Calculated properties

TiRu5Si4(110) surface (space group P4/mmm), thickness t = 4.2 Å
functional: r²SCAN
E_surf: 2.1 J m-2

Ti4NbGa3(100) surface (space group I4/mcm), thickness t = 10.1 Å
functional: HSE06
remark: doubtful: it includes the strain energy of another functional's geometry
E_surf: 2.1 J m-2

Pt2In3(10-10) surface (space group P-3m1), thickness t = 7.9 Å
functional: LDA
remark: doubtful: it includes the strain energy of another functional's geometry
E_surf: 1.6 J m-2

dittmarite-type KH2MnPO5(100) surface, thickness t = 11.3 Å
functional: rSCAN
remark: not the ground state; doubtful: it includes the strain energy of another functional's geometry
E_surf: 0.5 J m-2

CoCu3Sn6 (space group P21/c), (001) surface, 9.1 Å film
functional: HSE06
remark: doubtful: it includes the strain energy of another functional's geometry
E_surf: 0.8 J m-2

KNaRu2O6 (space group C2/c), (001) surface, 3.4 Å film
functional: r²SCAN
remark: not the ground state; doubtful
E_surf: 0.4 J m-2

Cs2TcBr4I2(100) surface (space group I4/mmm), thickness t = 3.9 Å
functional: GGA-PBEsol
E_surf: 0.1 J m-2

SrMgPdAg(11-20) surface (space group R3m), thickness t = 9.2 Å
functional: SevenNet-l3i5 (machine-learned potential)
E_surf: 0.5 J m-2

WPt3Cu2(110) surface (space group P4/mmm), thickness t = 3.9 Å
functional: PET-OMAD-S (machine-learned potential)
E_surf: 2.3 J m-2

Mn2Pd6Ag(100) surface (space group C2/m), thickness t = 4.1 Å
functional: PET-OMat-S (machine-learned potential)
remark: not the ground state
E_surf: 1.6 J m-2

W7Co6(10-11) surface (space group R-3m), thickness t = 4.1 Å
functional: r2SCAN+rVV10
remark: doubtful: it includes the strain energy of another functional's geometry
E_surf: 3.9 J m-2

Y3Ru2Au (space group P4/mmm), (110) surface, 4.8 Å film
functional: r2SCAN+D3(BJ)+SOC
E_surf: 1.6 J m-2

Co2PtNi4 (space group Imm2), (100) surface, 3.8 Å film
functional: MACE-MPA-0 (machine-learned potential)
E_surf: 2.3 J m-2

Sr3Ti2O6(101) surface (space group I4/mmm), thickness t = 3.8 Å
functional: AM05
remark: doubtful: it includes the strain energy of another functional's geometry
E_surf: 1.2 J m-2

KCdSbCl6(11-20) surface (space group P312), thickness t = 3.4 Å
functional: GGA-PBEsol
E_surf: 0.2 J m-2

RuIr5(110) surface (space group P4/mmm), thickness t = 3.8 Å
functional: mBEEF
remark: doubtful: it includes the strain energy of another functional's geometry
E_surf: 3.2 J m-2

Co3NiCu3(11-20) surface (space group R3m), thickness t = 3.7 Å
functional: EAM (force field)
E_surf: 2.0 J m-2

nickel monoaluminide(11-20) surface (space group P3m1), thickness t = 8.2 Å
functional: LDA
remark: doubtful: it includes the strain energy of another functional's geometry
E_surf: 1.8 J m-2

potassium hexafluoroarsenate(001) surface (space group C2/m), thickness t = 4.2 Å
functional: r²SCAN
E_surf: 0.1 J m-2

RhCo4(10-11) surface (space group R-3m), thickness t = 6.6 Å
functional: optB88-vdW
remark: doubtful: it includes the strain energy of another functional's geometry
E_surf: 2.8 J m-2

La3N2S(11-20) surface (space group P-3m1), thickness t = 9.5 Å
functional: optB88-vdW
remark: doubtful: it includes the strain energy of another functional's geometry
E_surf: 1.4 J m-2

CuAsSe2 (space group Pna21), (100) surface, 7.6 Å film
functional: GGA-PBEsol
E_surf: 0.1 J m-2

half-Heusler MgCuSb(110) surface, thickness t = 6.5 Å
functional: PET-OMat-S (machine-learned potential)
E_surf: 0.8 J m-2

V2MoPd(110) surface (space group P4/mmm), thickness t = 6.5 Å
functional: r2SCAN+SOC
E_surf: 2.3 J m-2

CaIr2B2(010) surface (space group Fddd), thickness t = 6.9 Å
functional: r2SCAN+SOC
E_surf: 2.0 J m-2

scandium(III) telluride(11-20) surface (space group R-3), thickness t = 10.6 Å
functional: SCAN
remark: doubtful: it includes the strain energy of another functional's geometry
E_surf: 0.6 J m-2

SrCaF2(10-10) surface (space group R-3m), thickness t = 11.8 Å
functional: GGA-PBEsol
E_surf: 0.6 J m-2

U2RhC2(001) surface (space group I4/mmm), thickness t = 18.5 Å
functional: mBEEF
remark: doubtful: it includes the strain energy of another functional's geometry
E_surf: 1.8 J m-2

Fr2TlAlF6(110) surface (space group Fm-3m), thickness t = 12.9 Å
functional: r2SCAN+D3(BJ)
E_surf: 0.4 J m-2

Rh2CoAl (space group P3m1), (11-20) surface, 5.4 Å film
functional: MACE-MPA-0 (machine-learned potential)
E_surf: 1.8 J m-2

Cd5SSe3Te (space group R3m), (11-20) surface, 8.6 Å film
functional: GGA-PBEsol
E_surf: 0.3 J m-2

Au6CuIn2(001) surface (space group P4_2/mnm), thickness t = 8.0 Å
functional: GGA-PBEsol
E_surf: 1.1 J m-2